DFT results

1. isolated N atom on free-standing pristine single-layer 1H-MoS2: RPBE-D3(0) on r2SCAN+rVV10 geometries (remark: r2SCAN+rVV10 missed the one such barrier measured; bonds of the sheet break open; partly strain, at r2SCAN+rVV10's lattice constant) relative energy ΔE at the permeation TS (vs. free atom) 0.19 eV, energy relative to ½ N2 (at the transition state for passing through) 5.23 eV
2. one oxygen atom on suspended graphene containing a single carbon vacancy: r2SCAN+rVV10 (remark: r2SCAN+rVV10 missed the one such barrier measured; the top is no saddle, but the path's highest minimum) relative energy ΔE at the permeation TS (vs. free atom) -7.58 eV, energy relative to ½ O2 (at the transition state for passing through) -4.77 eV, energy relative to an adatom on the pristine sheet (at the transition state for passing through) -5.78 eV
3. single Zr atom on S-deficient freestanding monolayer 1T-SnS2, one S atom removed from the top surface: RPBE on r2SCAN+rVV10 geometries (remark: the same calculation in r2SCAN+rVV10 missed its lab check; may not be converged; the highest hop lies on one face, not in the crossing) ETS (through-sheet penetration, free atom = 0) -5.67 eV, transition-state energy of through-layer migration, adatom on the pristine layer as reference 0.31 eV
4. lone ruthenium adatom on suspended monolayer 1H-WSe2 with one oxygen dopant replacing an Se atom of the upper face: rev-vdW-DF2 on r2SCAN+rVV10 geometries (remark: the same calculation in r2SCAN+rVV10 missed its lab check) ETS (through-sheet penetration, free atom = 0) -1.26 eV, transition-state energy of through-layer migration, adatom on the pristine layer as reference 1.25 eV
5. one W atom on free-standing monolayer 1H-WS2 with a vacancy of one W and three of its S neighbours (cut from the upper face): HSE06+rVV10 on r2SCAN+rVV10 geometries (remark: the same calculation in r2SCAN+rVV10 missed its lab check; the top is a crossing of two electronic states) ETS (through-sheet penetration, free atom = 0) -8.55 eV, transition-state energy of through-layer migration, adatom on the pristine layer as reference -7.20 eV
6. one Ta atom on free-standing monolayer 1T-ZrS2 with two S vacancies, one in each face and as close as they can be: RPBE on r2SCAN+rVV10 geometries (remark: the same calculation in r2SCAN+rVV10 missed its lab check; includes a lasting relaxation of the sheet; the empty opening is metastable) ETS (through-sheet penetration, free atom = 0) -4.34 eV, transition-state energy of through-layer migration, adatom on the pristine layer as reference 0.99 eV
7. single Cr atom on Se-deficient freestanding monolayer 1T-HfSe2, one Se atom removed from the top surface: RPBE on r2SCAN+rVV10 geometries (remark: the same calculation in r2SCAN+rVV10 missed its lab check; may not be converged) ETS (through-sheet penetration, free atom = 0) -0.46 eV, transition-state energy of through-layer migration, adatom on the pristine layer as reference 1.43 eV
8. one bismuth atom on a suspended hexagonal BN single layer with one boron monovacancy: HSE06+rVV10 on r2SCAN+rVV10 geometries (remark: the same calculation in r2SCAN+rVV10 missed its lab check; the saddle is unconfirmed) ETS (through-sheet penetration, free atom = 0) -0.56 eV, transition-state energy of through-layer migration, adatom on the pristine layer as reference -0.38 eV